Simulation summary

Formula, Symmetry, System, Theory, Remark, Average DOS within approximately ±0.2 eV of the Fermi level [states/eV per atom]
Mg2GaAl2, #10, -, HSE, -, 0.344
Pd2InSb(001) surface, #14, 12.3 Å thick, HSE, -, 0.294
Zr6B2CS3(100) surface, #12, 22.5 Å thick, GGA-PBEsol, -, 0.329
Ni3Sn2Sb2(010) surface, #8, 6.0 Å thick, GGA-PBEsol, -, 0.611
ScTiIr, -, "(001) film, about 8 Å thick (on the ordered crystal's own axes), with Zr for the outermost Sc", HSEsol, -, 0.647
Nb2WMo6, #12, -, r2SCAN+SOC, -, 0.485
YSc2ZrSb2(100) surface, #107, 4.2 Å thick, GGA-PBEsol, -, 1.775
CaMg2Y3(110) surface, #123, 7.9 Å thick, SG4, -, 1.251
Zr5C4(10-11) surface, #166, 5.7 Å thick, HSE, -, 0.470
Hf2IrPd, -, "film with its surfaces parallel to the (001) planes, thickness ≈ 9 Å, indices referred to the ordered cell, Ni substituted for the outermost Ir", HSE, -, 0.613
Mg6AgAl, I4/mmm, "(100) surface, 4.5 Å film", GGA-PBEsol, doubtful, 0.538
TaMo5, P-3m1, "(11-20) surface, 8.9 Å film", BEEF-vdW, doubtful, 0.787